Crystal & Space group & System & Method & Average nearest-neighbor distance [Å] & Vertical distance between the top and bottom atoms [Å] & Average layer spacing d_avg [Å] \\
\hline
BiAuAsBr & R3m, No. 160 & isolated sheet, N = 2 layers & PBE+D3(BJ) & 2.804 & 10.74 & 6.719 \\